crystal & symmetry & system & functional & remark & result \\
\hline
Al4 Co5 Ti1 & P4/mmm, tetragonal & +1% uniaxial strain along [110] & DFT-PBEsol & - & mean density of states in a window of roughly ±0.2 eV centred on EF 0.541 states/eV per atom; electron spin polarization in an energy window around EF 9.77 %; largest local magnetic moment (spin contribution) 0.245 μ_B; strain energy 0.901 meV per atom; uniaxial stress σ (positive in tension) 2.958 GPa \\
Co3 Ir1 & Imm2, orthorhombic & -1.6% biaxial strain in the (001) plane & DFT-HSE06 & doubtful: the cells may be in different spin or electronic states, so their differences needn't come from the stated change & net magnetization 1.63 Bohr magnetons per atom \\